r²SCAN+U gives NiO8S2Sr [R-3] (T/K = 600) a grain-interior phonon thermal conductivity parallel to a at 100 nm grain size of 1.5 W m-1 K-1, a lattice thermal conductivity along the b axis within a single 100 nm grain of 1.5 W m-1 K-1 and a lattice thermal conductivity along the c axis within a single 100 nm grain of 1.0 W m-1 K-1.
HSE06 + SOC predicts that holes in BaF4Mg [Cmc2_1] (remark: The holes are so heavy that they may hop rather than move in bands, which the calculation assumes) has a thermopower S with 1e+18 carriers/cm³ at 300 K of 847 μV/K, a thermopower S with 1e+19 carriers/cm³ at 300 K of 648 μV/K, a thermopower S with 1e+20 carriers/cm³ at 300 K of 450 μV/K and a thermopower S with 1e+21 carriers/cm³ at 300 K of 253 μV/K.
r²SCAN predicts that As2EuRu2 [I4/mmm] has a one-dimensional rms displacement of Eu atoms at 0 K of 0.038 Å, a one-dimensional rms displacement of Ru atoms at 0 K of 0.036 Å and a one-dimensional rms displacement of As atoms at 0 K of 0.038 Å.
r²SCAN+rVV10 gives Ag2SSe3SiSr [P1] (remark: without LO-TO splitting) a top zone-centre optical mode of 498 1/cm.